triclinic NH4Ge3O4(BO4) (space group P-1, No. 2)
functional: DFT-r2SCAN
electrons per atom (filled shells, N 2p): 4.2
band centre from the valence band top (filled shells, N 2p): -6.99 eV
electrons per atom (filled shells, H 1s): 0.5
band centre from the valence band top (filled shells, H 1s): -7.02 eV
electrons per atom (filled shells, Ge 4s): 0.5
band centre from the valence band top (filled shells, Ge 4s): -7.80 eV

Y6BiS4 (space group Cmcm)
functional: DFT-r2SCAN
electrons per atom (filled shells, Y 4d): 2.2
electrons per atom (filled shells, Bi 6s): 1.6
band centre from the Fermi level (filled shells, Bi 6s): -11.57 eV
electrons per atom (filled shells, Bi 6p): 3.8
band centre from the Fermi level (filled shells, Bi 6p): -3.15 eV
electrons per atom (filled shells, S 3p): 4.6

Ba4Sm4Zn3PtO15 (space group P63mc)
functional: DFT-r2SCAN
electrons per atom (filled shells, Pt 5d): 7.6
band centre from the valence band top (filled shells, Pt 5d): -3.61 eV
electrons per atom (filled shells, O 2p): 5.1
band centre from the valence band top (filled shells, O 2p): -2.29 eV

monoclinic Sr(IO3)2·H2O (space group C2/c, No. 15)
functional: DFT-r2SCAN
electrons per atom (filled shells, H 1s): 0.4
band centre from the valence band top (filled shells, H 1s): -6.52 eV
electrons per atom (filled shells, I 5p): 2.3
band centre from the valence band top (filled shells, I 5p): -4.73 eV
electrons per atom (filled shells, O 2p): 5.0
band centre from the valence band top (filled shells, O 2p): -2.08 eV

tetragonal La3Ta2N6 (space group I4/mmm, No. 139)
functional: DFT-r2SCAN
electrons per atom (filled shells, La 5d): 1.4
band centre from the Fermi level (filled shells, La 5d): -4.12 eV
electrons per atom (filled shells, La 4f): 0.2
band centre from the Fermi level (filled shells, La 4f): -3.19 eV
electrons per atom (filled shells, Ta 5d): 2.7
band centre from the Fermi level (filled shells, Ta 5d): -4.91 eV

monoclinic Sr2AmRuO6 (space group P21/c, No. 14)
functional: DFT-r2SCAN
electrons per atom (filled shells, Am 6d): 1.5
band centre from the Fermi level (filled shells, Am 6d): -4.45 eV
electrons per atom (filled shells, Am 5f): 6.1
band centre from the Fermi level (filled shells, Am 5f): -1.48 eV
electrons per atom (filled shells, Ru 4d): 5.8
band centre from the Fermi level (filled shells, Ru 4d): -4.13 eV

monoclinic Mn2AgAu8 (space group C2/m, No. 12)
functional: DFT-r2SCAN
electrons per atom (filled shells, Mn 3d): 5.4
band centre from the Fermi level (filled shells, Mn 3d): -3.62 eV
electrons per atom (filled shells, Ag 4d): 9.9
band centre from the Fermi level (filled shells, Ag 4d): -4.57 eV
electrons per atom (filled shells, Au 5d): 9.7
band centre from the Fermi level (filled shells, Au 5d): -4.61 eV

SrV2O6 (space group C2/c)
functional: DFT-r2SCAN
electrons per atom (filled shells, V 3d): 2.9
band centre from the valence band top (filled shells, V 3d): -2.74 eV
electrons per atom (filled shells, O 2p): 4.8
band centre from the valence band top (filled shells, O 2p): -1.66 eV

alpha-Ta3P
functional: DFT-r2SCAN
electrons per atom (filled shells, Ta 5d): 4.1
band centre from the Fermi level (filled shells, Ta 5d): -2.58 eV
electrons per atom (filled shells, P 3p): 3.6
band centre from the Fermi level (filled shells, P 3p): -5.46 eV

rhombohedral Na3MnCr3O8 (space group R-3m, No. 166)
functional: r2SCAN+U
electrons per atom (filled shells, Mn 3d): 4.8
band centre from the valence band top (filled shells, Mn 3d): -4.46 eV
electrons per atom (filled shells, Cr 3d): 4.1
band centre from the valence band top (filled shells, Cr 3d): -2.14 eV
electrons per atom (filled shells, O 2p): 5.1
band centre from the valence band top (filled shells, O 2p): -3.38 eV

cubic MgPdPtZn (space group F-43m, No. 216)
functional: DFT-r2SCAN
electrons per atom (filled shells, Pd 4d): 9.6
band centre from the Fermi level (filled shells, Pd 4d): -3.29 eV
electrons per atom (filled shells, Pt 5d): 9.4
band centre from the Fermi level (filled shells, Pt 5d): -3.44 eV
electrons per atom (filled shells, Zn 3d): 10
band centre from the Fermi level (filled shells, Zn 3d): -7.40 eV

orthorhombic CaMgPd2In4 (space group Amm2, No. 38)
functional: DFT-r2SCAN
electrons per atom (filled shells, Pd 4d): 9.4
band centre from the Fermi level (filled shells, Pd 4d): -3.35 eV
electrons per atom (filled shells, In 5s): 1.2
band centre from the Fermi level (filled shells, In 5s): -5.81 eV
electrons per atom (filled shells, In 5p): 2.4
band centre from the Fermi level (filled shells, In 5p): -2.91 eV